Calculated properties

With N12, we obtain for Mg-site Zr in AlB2-type MgB$_{2}$ (4.17% Zr doping) a DOS within ~0.4 eV of E$_{F}$ of 0.212 states/eV per atom. Calculations on the ytterbium indium carbide Yb$_{3}$InC (space group No. 221) with r2SCAN+rVV10 yield a DOS within ~0.4 eV of E$_{F}$ of 5.370 states/eV per atom. Calculations on Cu-site Pd in AgCuIn$_{4}$ intermetallic (space group No. 69) (1 of 4 replaced) with r2SCAN+D3(BJ)-ATM yield a DOS within ~0.4 eV of E$_{F}$ of 0.363 states/eV per atom. Calculations on a neutral vacant Al site in Y$_{4}$Au$_{3}$Al intermetallic (space group No. 25) (32-site supercell) with GGA-PBEsol yield a DOS within ~0.4 eV of E$_{F}$ of 0.852 states/eV per atom. Calculations on a neutral S interstitial in Ta2NbIn2S6 (space group C2) (33-atom cell) with GGA-PBEsol yield a DOS within ~0.4 eV of E$_{F}$ of 0.279 states/eV per atom. Calculations on Sc-site W in AlB2-type ScB$_{2}$ (1 of 8 replaced) with HSEsol yield a DOS within ~0.4 eV of E$_{F}$ of 0.174 states/eV per atom. With LDA, we obtain for Ti$_{3}$AgCu$_{4}$ intermetallic (space group No. 25) a DOS within ~0.4 eV of E$_{F}$ of 0.833 states/eV per atom. Calculations on Sb-site Ge (5-fold site) in copper titanium antimonide CuTi$_{2}$Sb$_{3}$ (space group No. 115) (1 of 12 replaced) with GGA-PBEsol yield a DOS within ~0.4 eV of E$_{F}$ of 0.711 states/eV per atom.